Calculated properties

We ran TASK on Si substituting for C close to the interface between SiO2 and 4H-SiC(11-20) (0.3 Å into the 4H-SiC from interface 2, at a site bonded to 1 O + 3 Si) (remark: one site in one model; includes a wider rearrangement of the stack; its depth differs with its charge; the same calculation in HSE06 missed its lab check) and found that its E_t − E_v (+2/+1), 4H-SiC is 0.54 eV.